Computed values

ωB97M-V/SMD//B3LYP-D4 gives the H3PO4-assisted attack of water on Si(OH)3-OAl(OH)2(H2O) (a cluster representing aluminum silicate) that breaks the Si–O bond in aqueous solution (microsolvated by 3 extra waters, 1 mol/L etchant, associative route) (remark: this method missed its lab check; includes the metal's uptake of water; the metal may hold too few waters; forms with a further bridge, which can be much lower, were left out) an electronic energy of the reactant complex relative to the separated reactants of -97.6 kJ/mol, an electronic energy of the first transition state relative to the separated reactants (Si-O forms) of -37.0 kJ/mol, an electronic energy of the first intermediate relative to the separated reactants (adduct) of -40.6 kJ/mol, an electronic energy of the second transition state relative to the separated reactants (H transfer) of -31.0 kJ/mol, an electronic energy of the second intermediate relative to the separated reactants (adduct) of -38.0 kJ/mol and an electronic energy of the third transition state relative to the separated reactants (H transfer) of -23.8 kJ/mol.

ωB97M-V/SMD//B3LYP-D4 predicts that HCl-induced Si–Si bond scission in the silicon model cluster SiH(SiH3)2–SiH3 in the aqueous phase (extra explicit H2O: 3, etchant: 1 mol/L, preassociated, pathway: direct, no adduct) (remark: this method missed its lab check) has an electronic energy of the reactant complex relative to the separated reactants of -29.3 kJ/mol, an electronic energy of the transition state relative to the separated reactants (Si-Cl forms, Si-Si breaks and H transfer) of 103.2 kJ/mol and an electronic energy of the product complex relative to the separated reactants of -61.4 kJ/mol.

ωB97M-V/SMD//B3LYP-D4 gives the breaking of the Ge-Te bond in a cluster model of GeTe, GeH2(OH)-TeGeH3, on reaction with HCl in the aqueous phase (extra explicit H2O: 3, etchant: 1 mol/L, preassociated, pathway: direct, no adduct) (remark: this method missed its lab check) an electronic energy of the reactant complex relative to the separated reactants of -45.2 kJ/mol, an electronic energy of the transition state relative to the separated reactants (Ge-Cl forms and Ge-Te breaks) of -3.5 kJ/mol and an electronic energy of the product complex relative to the separated reactants of -10.6 kJ/mol.

ωB97M-V/SMD//B3LYP-D4 gives the aqueous cleavage of the P-O bond of PO(OH)2-OSi(OH)3 (a cluster model of phosphosilicate glass) by water (helped by H3PO4) (microsolvated by 3 extra waters, 1 mol/L etchant, associative route) (remark: this method missed its lab check) an electronic energy of the reactant complex relative to the separated reactants of -81.0 kJ/mol, an electronic energy of the first transition state relative to the separated reactants (P-O forms and 2 H transfers) of 24.0 kJ/mol, an electronic energy of the intermediate relative to the separated reactants (adduct) of -0.8 kJ/mol, an electronic energy of the second transition state relative to the separated reactants (P-O breaks and 2 H transfers) of 20.1 kJ/mol and an electronic energy of the product complex relative to the separated reactants of -80.4 kJ/mol.

ωB97M-V/SMD//B3LYP-D4 gives the aqueous reaction of water with the SiO2 model cluster Si(OH)3-OSi(OH)3 that breaks the Si–O bond (microsolvated by 3 additional waters, in pure water, associative channel) (remark: this method missed its lab check) an electronic energy of the reactant complex relative to the separated reactants of -64.4 kJ/mol, an electronic energy of the first transition state relative to the separated reactants (Si-O forms and 2 H transfers) of 16.8 kJ/mol, an electronic energy of the intermediate relative to the separated reactants (adduct) of 13.8 kJ/mol, an electronic energy of the second transition state relative to the separated reactants (Si-O breaks and H transfer) of 15.1 kJ/mol and an electronic energy of the product complex relative to the separated reactants of -45.3 kJ/mol.

ωB97M-V/SMD//B3LYP-D4 predicts that the breaking of the Si-O bond in a cluster model of SiO2, Si(OSiH3)(OH)F-OSiH3, on reaction with H3PO4 in the aqueous phase (microsolvated by 3 extra waters, 1 mol/L etchant, associative route) (remark: this method missed its lab check) has an electronic energy of the reactant complex relative to the separated reactants of -56.5 kJ/mol, an electronic energy of the first transition state relative to the separated reactants (Si-O forms) of -40.8 kJ/mol, an electronic energy of the first intermediate relative to the separated reactants (adduct) of -44.1 kJ/mol, an electronic energy of the second transition state relative to the separated reactants (H transfer) of -20.5 kJ/mol, an electronic energy of the second intermediate relative to the separated reactants (adduct) of -26.0 kJ/mol and an electronic energy of the third transition state relative to the separated reactants (Si-O breaks) of -21.6 kJ/mol.

ωB97M-V/SMD//B3LYP-D4 predicts that the aqueous Sn(OH)3-OSn(OH)3 + F⁻ reaction (Sn–O cleavage, SnO2 cluster model) (4 additional explicit H₂O, etchant at 1 mol L⁻¹, path starting with binding of the new group at the metal center) (remark: this method missed its lab check; includes the metal's uptake of water; the metal may hold too few waters; forms with a further bridge, which can be much lower, were left out) has an electronic energy of the reactant complex relative to the separated reactants of -169.2 kJ/mol, an electronic energy of the first transition state relative to the separated reactants (Sn-F forms and 2 H transfers) of -118.2 kJ/mol, an electronic energy of the first intermediate relative to the separated reactants (with the bond whole and a new group other than water on the metal) of -153.3 kJ/mol, an electronic energy of the second transition state relative to the separated reactants (2 H transfers) of -144.2 kJ/mol, an electronic energy of the second intermediate relative to the separated reactants (with the bond whole and a new group other than water on the metal) of -200.4 kJ/mol and an electronic energy of the third transition state relative to the separated reactants (Sn-O breaks) of -152.8 kJ/mol.

ωB97M-V/SMD//B3LYP-D4 predicts that Si–O bond cleavage in SiF3-OAs(OH)2 (a cluster model of As-doped oxide) by OH⁻ in aqueous solution (microsolvated by 3 extra waters, 1 mol/L etchant, associative route) (remark: this method missed its lab check) has an electronic energy of the reactant complex relative to the separated reactants of -87.8 kJ/mol, an electronic energy of the first transition state relative to the separated reactants (Si-O forms and H transfer) of -77.6 kJ/mol, an electronic energy of the first intermediate relative to the separated reactants (adduct) of -158.2 kJ/mol, an electronic energy of the second transition state relative to the separated reactants (Si-O forms) of -118.6 kJ/mol, an electronic energy of the second intermediate relative to the separated reactants (adduct) of -134.5 kJ/mol and an electronic energy of the third transition state relative to the separated reactants (3 H transfers) of -91.9 kJ/mol.

ωB97M-V/SMD//B3LYP-D4 gives Si–O bond cleavage in Si(OH)2F-OH by F⁻ in aqueous solution (microsolvated by 3 extra waters, 1 mol/L etchant, associative route) (remark: this method missed its lab check) an electronic energy of the reactant complex relative to the separated reactants of -70.0 kJ/mol, an electronic energy of the first transition state relative to the separated reactants (Si-F forms) of -56.8 kJ/mol, an electronic energy of the intermediate relative to the separated reactants (adduct) of -83.2 kJ/mol, an electronic energy of the second transition state relative to the separated reactants (Si-O breaks and H transfer) of -3.6 kJ/mol and an electronic energy of the product complex relative to the separated reactants of -83.4 kJ/mol.

ωB97M-V/SMD//B3LYP-D4 predicts that the cleavage of the Ge–Ge bond in Ge(GeH3)(OH)2-GeH3 (Ge cluster model) by F⁻ in aqueous solution (3 more waters included explicitly, 1 mol dm⁻³ etchant, proceeds directly with no adduct) (remark: this method missed its lab check) has an electronic energy of the reactant complex relative to the separated reactants of -51.5 kJ/mol, an electronic energy of the first transition state relative to the separated reactants (Ge-F forms and Ge-Ge breaks) of 37.6 kJ/mol, an electronic energy of the intermediate relative to the separated reactants (with the bond broken and a new group on the center) of 27.9 kJ/mol, an electronic energy of the second transition state relative to the separated reactants (H transfer) of 62.5 kJ/mol and an electronic energy of the product complex relative to the separated reactants of -16.9 kJ/mol.

ωB97M-V/SMD//B3LYP-D4 gives the aqueous cleavage of the Si-N bond of Si(NHSiH3)2F-NHSiH3 (a cluster model of silicon nitride) by HCl (3 further explicit waters, etchant at 1 mol/L, its parts already together, associative path) (remark: this method missed its lab check) an electronic energy of the reactant complex relative to the separated reactants of -37.1 kJ/mol, an electronic energy of the first transition state relative to the separated reactants (Si-Cl forms) of -28.5 kJ/mol, an electronic energy of the intermediate relative to the separated reactants (adduct) of -37.2 kJ/mol, an electronic energy of the second transition state relative to the separated reactants (Si-N breaks) of -3.5 kJ/mol and an electronic energy of the product complex relative to the separated reactants of -55.8 kJ/mol.

ωB97M-V/SMD//B3LYP-D4 predicts that Si-O bond breaking by H2O, with assistance from HF, in the water-solvated Si(OH)3-OSiH3 cluster model of SiO2 (microsolvated by 3 extra waters, 1 mol/L etchant, associative route) (remark: this method missed its lab check) has an electronic energy of the reactant complex relative to the separated reactants of -48.5 kJ/mol, an electronic energy of the first transition state relative to the separated reactants (Si-O forms) of -8.1 kJ/mol, an electronic energy of the first intermediate relative to the separated reactants (adduct) of -14.7 kJ/mol, an electronic energy of the second transition state relative to the separated reactants (H transfer) of 11.4 kJ/mol, an electronic energy of the second intermediate relative to the separated reactants (adduct) of 3.7 kJ/mol and an electronic energy of the third transition state relative to the separated reactants (H transfer) of 12.8 kJ/mol.

ωB97M-V/SMD//B3LYP-D4 predicts that the Ge–Si oxidation reaction between HO2⁻ and the Ge(SiH3)F2–SiH3 molecular cluster model of SiGe in aqueous solution (extra explicit H2O: 3, etchant: 1 mol/L, reaction type: multistep oxidation) (remark: this method missed its lab check) has an electronic energy of the reactant complex relative to the separated reactants of -50.9 kJ/mol, an electronic energy of the first intermediate relative to the separated reactants (adduct) of -98.4 kJ/mol, an electronic energy of the second transition state relative to the separated reactants (Si-O forms, Ge-Si breaks and Ge-O breaks) of -47.1 kJ/mol, an electronic energy of the second intermediate relative to the separated reactants (with the bond broken and nothing in its place) of -114.8 kJ/mol, an electronic energy of the third transition state relative to the separated reactants (Ge-O forms and O-O breaks) of -62.7 kJ/mol and an electronic energy of the product complex relative to the separated reactants of -575.5 kJ/mol.

ωB97M-V/SMD//B3LYP-D4 predicts that the aqueous cleavage of the Zn-O bond of Zn(OH)(H2O)2-OZn(OH)(H2O)2 (a cluster model of an oxide of In, Ga, Zn or Sn, such as IGZO or ITO) by acid hydrolysis with H3O⁺ (extra explicit H2O: 3, etchant: 1 mol/L, reaction type: hydrolysis) (remark: this method missed its lab check; a structure keeps a stray imaginary mode; includes the metal's uptake of water; the metal may hold too few waters; forms with a further bridge, which can be much lower, were left out) has an electronic energy of the reactant complex relative to the separated reactants of -131.3 kJ/mol.

ωB97M-V/SMD//B3LYP-D4 gives ethylenediamine-assisted hydrolysis of the Si–Ge bond in Si(GeH3)(OH)2-GeH3 (SiGe cluster model) in aqueous solution (microsolvated by 3 extra waters, 1 mol/L etchant, associative route) (remark: this method missed its lab check) an electronic energy of the reactant complex relative to the separated reactants of -63.3 kJ/mol, an electronic energy of the first transition state relative to the separated reactants (Si-O forms and H transfer) of -22.7 kJ/mol, an electronic energy of the first intermediate relative to the separated reactants (adduct) of -46.9 kJ/mol, an electronic energy of the second transition state relative to the separated reactants (Si-Ge breaks and H transfer) of -43.2 kJ/mol, an electronic energy of the second intermediate relative to the separated reactants (with the bond broken and a new group on the center) of -90.2 kJ/mol and an electronic energy of the third transition state relative to the separated reactants (H transfer) of -56.8 kJ/mol.

ωB97M-V/SMD//B3LYP-D4 gives the aqueous cleavage of the Ti-N bond of Ti(OOH)(OH)2-NHTi(OH)3 (a cluster model of titanium nitride in peroxide) by acid hydrolysis with H3O⁺ (3 further explicit waters, etchant at 1 mol/L, hydrolysis) (remark: this method missed its lab check; includes the metal's uptake of water; the metal may hold too few waters; forms with a further bridge, which can be much lower, were left out) an electronic energy of the reactant complex relative to the separated reactants of -93.3 kJ/mol, an electronic energy of the transition state relative to the separated reactants (Ti-N breaks) of -53.2 kJ/mol and an electronic energy of the product complex relative to the separated reactants of -161.6 kJ/mol.